Calculated properties

OH-terminated amorphous SiO2 (4.1 OH nm⁻²), MoO2Cl2 adsorbed on a full inhibitor layer of benzotriazole (bound by benzotriazole + OH* → C6H4N3* + H2O; 2.1 per nm²), lateral cell area 1.45 nm², under 10 Pa of gas
functional: transition-state theory on ωB97M-V//r2SCAN+rVV10
remark: not checked against measurements; one patch of a glass that a learned potential made; the slab has a lower form; with estimated vibrations
log10 of the fractional coverage of physisorbed or chemisorbed intact molecules in equilibrium with the gas at 400 °C, not counting reactions: -5.3

β-Si3N4(0001) with surface group densities of 6.0 nm⁻² (OH) and 6.0 nm⁻² (NH), HfCl4 adsorbed on a full inhibitor layer of (dimethylamino)trimethylsilane (bound by SiMe3(NMe2) + H* → SiC3H9* + C2H7N; 2.0 per nm²), lateral cell area 1.50 nm², under 10 Pa of gas
functional: transition-state theory on ωB97M-V//r2SCAN+rVV10
remark: not checked against measurements; the slab has a lower form; with estimated vibrations
log10 of the fractional coverage of physisorbed or chemisorbed intact molecules in equilibrium with the gas at 250 °C, not counting reactions: -9.6